Formula & Space group & System & expt. & Method & Result \\
\hline
TiGe₃O₈ & C2/m, #12 & +2% (010) biaxial strain & - & rigid-ion Morse (force field) & E_strain 10.65 meV atom⁻¹; mean biaxial stress (tension positive) 8.396 GPa \\
NbAl & Cmmm & - & - & r2SCAN & transverse acoustic velocity v_T in polycrystalline form 3.494 km s⁻¹; θ_D from the mean sound velocity 454.7 K \\
orthorhombic tridymite (silicon(IV) oxide) & C222₁, #20 & +1.2% (001) biaxial strain & - & PBE+D3(BJ) & E_strain 1.025 meV atom⁻¹; mean biaxial stress (tension positive) 1.005 GPa \\
4H-carborundum & - & pressurized to 10 GPa & SiC (4H, P63mc) at ambient pressure: band gap = 3.26 eV (below 5 K) & GW (G₀W₀@PBEsol) & calculated band gap 3.16 eV \\